monoclinic Zr$_8$Co$_2$Ni (C2/m); r2SCAN; avg. Bader charge (Zr) 0.80 e; avg. Bader charge (Co) -2.16 e; avg. Bader charge (Ni) -2.01 e
monoclinic ScRh$_3$Sb$_2$ (C2/m); r2SCAN; ρλ along the worst axis 64.0 ×10⁻¹⁶ Ω m²
Ba3SnS5 (I4/mcm); r²SCAN+rVV10 shifted to the HSE06 gap; computed optical absorption onset relative to E$_g$ 0.39 eV; absorption threshold for vertical transitions at α = 10 μm⁻¹ 3.35 eV; direct absorption coefficient at 589 nm 0.00 per μm; theoretical maximum power conversion efficiency of a 0.5 μm thick solar cell from direct absorption 3.5 %
monoclinic ordered MgTa$_{0.5}$Nb$_{0.5}$N$_2$ (P2/m); r2SCAN; abs(C$_Q$) for Nb 24.2 MHz; highest Nb NQR frequency 4.03 MHz
Hf2Zn2Sn (Cmmm); r2SCAN; main component V$_{zz}$ of the EFG tensor at Hf -15.9 ×10²¹ V/m²; Hf-site field-gradient asymmetry parameter 0.67; abs(C$_Q$) for Hf 1295 MHz; highest Hf NQR frequency 264 MHz; main component V$_{zz}$ of the EFG tensor at Zn -3.34 ×10²¹ V/m²; Zn-site field-gradient asymmetry parameter 0.11
rhombohedral La$_3$Rh$_2$Ir$_7$ (R$\bar{3}$m); r2SCAN; intraband plasma frequency 3.16 eV; root-mean-square Fermi velocity 2.81 ×10⁵ m/s; product of electrical resistivity ρ and carrier mean free path λ 15.0 ×10⁻¹⁶ Ω m²; smallest principal plasma frequency 3.05 eV; maximum plasma frequency 3.21 eV; ρ × λ (best axis) 14.2 ×10⁻¹⁶ Ω m²
monoclinic LaCe$_3$Pr$_2$N$_6$ (C2/m); r2SCAN; formation enthalpy -1.62 eV atom⁻¹
tetragonal WRhPt (I4mm); r2SCAN; intraband plasma frequency 6.61 eV; root-mean-square Fermi velocity 5.92 ×10⁵ m/s; product of electrical resistivity ρ and carrier mean free path λ 7.14 ×10⁻¹⁶ Ω m²; smallest principal plasma frequency 3.61 eV; maximum plasma frequency 7.69 eV; ρ × λ (best axis) 5.42 ×10⁻¹⁶ Ω m²